DFT-HSE06 predicts that the Cl adatom defect in free-standing monolayer WSe2 (2H phase) (remark: such values missed their lab check) has a (+/0) donor level above the valence band of -0.11 eV, a (+/0) donor level below the conduction band of 2.18 eV, a (+1/0) transition level referenced to vacuum of -5.58 eV, a (0/-) acceptor level above the valence band of 0.80 eV, a (0/-) acceptor level below the conduction band of 1.28 eV and a (0/-1) transition level referenced to vacuum of -4.67 eV. HISS gives the Ru interstitial (Ru_i) in α-Al2O3 [R-3c] (net spin 1 μB at charge -1 and 0 μB at charge -2) (remark: one charge is never the lowest (negative U); this method missed its lab check) a (-/2-) double acceptor level above the valence band of 7.28 eV and a (-/2-) double acceptor level below the conduction band of 2.17 eV. DFT-HSE06 gives Ru replacing As (Ru_As) in alpha-As2Te3 [C2/m] (on the 4i site with 6 Te neighbours at a mean 2.87 Å) (remark: spin-orbit coupling matters here, and is left out; less sure for a partly filled d or f shell; this method missed its lab check) a (0/-) acceptor level above the valence band of 0.29 eV and a (0/-) acceptor level below the conduction band of 0.47 eV. DFT-r2SCAN gives an O self-interstitial (O_i) in bixbyite In2O3 [Ia-3] (in its lowest form at each charge) (remark: one charge would lose its carrier to a band; not checked against measurements) a (2+/+) double donor level above the valence band of -0.26 eV, a pressure derivative of the (+2/+1) level position above the valence-band maximum of -14 meV/GPa and a rate of change with pressure of EC − ET for the (+2/+1) level of 48 meV/GPa.